DFT results

Si2=N• dangling bond near the Si$_{3}$N$_{4}$/Si(001) interface, 1.6 Å into the amorphous Si3N4 from interface 2, total charge -1, reaction: N-H → bare N + H in a nearby bond; hybrid DFT (HSE06) (remark: one path at one site in one model; the bonds that change differ from those named; not checked against measurements); energy of the transition state relative to the neutral passivated site alone and an electron at the conduction edge of Si: 2.95 eV